{"compound": "TiSi", "space_group": "Pnma", "system": "(001) surface, outer planes as cut: Ti/Si/Si/Ti at depths of 0.0/0.1/1.1/1.2 Å, axes: 6.5 × 3.6 × 5.0 Å", "method": "RPBE//rev-vdW-DF2", "remark": "not checked against measurements", "surface energy γ [J/m2]": 1.7}
{"compound": "Al–ligand bond scission on Al-terminated Al3Ti(110) (Al(N(CH3)2)(CH3)* → Al(CH3)* + N(CH3)2*)", "method": "optB88-vdW//rev-vdW-DF2", "remark": "this method puts whole depositions too far uphill", "reaction energy at infinite separation of the adsorbed species [eV]": 0.27}
{"compound": "the product complex of the gas-phase abstraction WH2Cp2 + OH → WHCp2 + H2O", "system": "doublet", "method": "ωB97X-D3(BJ)", "W–H distance (bond broken in the reaction) [Å]": 2.73, "W-H Mayer bond order (bond broken by the reaction)": 0.00, "O-H bond distance (bond that forms during the reaction) [Å]": 0.98, "MBO of the O–H bond that forms in the reaction": 1.01}
{"compound": "amorphous InGaZnO4", "system": "O atom (bonded to 2 In and 1 Ga; 3.79 Å from the defect) at an O vacancy (charge +2; the missing O was bonded to 2 In and 1 Zn; nearest metals In at 2.0 Å, In at 2.1 Å, Zn at 2.8 Å, Zn at 3.5 Å and Ga at 3.6 Å)", "method": "LAK on r2SCAN geometries", "remark": "such values missed their lab check; a learned potential made the glass; includes a lasting rearrangement of the glass", "oxygen-17 quadrupolar coupling C_Q [MHz]": 3.98}
{"compound": "clean Si(001) 2×1 surface, four-dimer cell", "system": "reaction SiH3CH3(g) → SiH2CH3* + H* (dissociative adsorption) at the two atoms of one dimer (bare Si and bare Si), in-plane supercell area 1.18 nm²", "method": "transition-state theory on rev-vdW-DF2//r2SCAN+rVV10", "remark": "r2SCAN+rVV10 missed its lab check on barriers", "log10 of the rate coefficient in s⁻¹ for crossing the barrier out of the adsorbed state at 800 °C": 10.5, "log10 of the rate coefficient in s⁻¹ for crossing the barrier out of the adsorbed state at 1000 °C": 10.8}
{"compound": "CF2O adsorbed on W(110)", "method": "rev-vdW-DF2", "remark": "this method missed its lab check on binding energies; some starts fell apart, so it may be short-lived", "adsorption free energy in the harmonic approximation at 200 °C and 10 Pa [eV]": -0.10, "adsorption free energy in the harmonic approximation at 300 °C and 10 Pa [eV]": 0.15, "adsorption free energy in the harmonic approximation at 400 °C and 10 Pa [eV]": 0.40}
{"compound": "monoclinic Ga2O3", "system": "Nb(Ga) center, Wyckoff position 4i, 6-fold coordinated by O, average bond length 2.00 Å", "method": "r2SCAN with HSE06 band edges", "remark": "a lower state may be missing; less sure for a partly filled d or f shell; the host's gap may be too narrow", "E(2+/+) - E_VBM [eV]": 3.14, "E_CBM - E(2+/+) [eV]": 1.05}
{"compound": "CoAl", "space_group": "Pm-3m", "system": "substrate-free layer, 1.2 nm thick, parallel to the (110) plane, slab of 6 atomic layers, ordered O adlayer (8.9 atoms/nm²) on the top surface, 300 K, transport along [001]", "method": "r2SCAN on rescaled PBEsol geometries", "remark": "not checked against measurements", "width-normalized ballistic conductance [G₀/nm]": 10.5, "Sharvin conductance per unit area [×10¹⁵ S/m²]": 0.679, "ballistic conductance per unit area normalised by its bulk value": 1.63, "ratio of electrical conductivity to that of the bulk for a common constant relaxation time": 1.19, "ballistic conductance ratio G/G_clean (same crystallographic direction)": 0.992}
{"compound": "dissociative electron ionisation of isolated BH2(NH3) (products: BH2, NH3⁺, 2 e⁻)", "method": "r2SCAN-D4//ωB97X-D3(BJ)", "remark": "not checked against measurements", "thermochemical threshold at 0 K [eV]": 11.35}
{"compound": "Si(001)-(2×1):Cl", "system": "reaction SiH3(g) + Cl* → SiH3Cl(g) (abstraction by a radical) at a surface Ge atom next to Si, in-plane supercell area 2.36 nm²", "method": "HSE06-D3(BJ)//r2SCAN+rVV10", "remark": "r2SCAN+rVV10 missed its lab check on barriers; no saddle was found", "energetic span δE, max(E_j − E_i) with state j after state i, desorption included [eV]": 0.34}
{"compound": "gaseous GeMe2(SiH3)", "system": "name: dimethyl(silyl)germanium", "method": "r2SCAN-D4//ωB97X-D3(BJ)", "remark": "not checked against measurements", "vertical ionisation energy (VIE) [eV]": 7.41, "adiabatic ionisation energy [eV]": 6.61, "electron affinity at the fixed neutral geometry [eV]": 0.77, "adiabatic EA [eV]": 1.55, "anion VDE [eV]": 2.13}
{"compound": "electron-impact dissociative attachment of InCl3(AsH3) gas forming InCl2(AsH3) and Cl⁻", "method": "B2GP-PLYP-D3(BJ)//ωB97X-D3(BJ)", "remark": "not checked against measurements", "thermochemical threshold at 0 K [eV]": 0.36}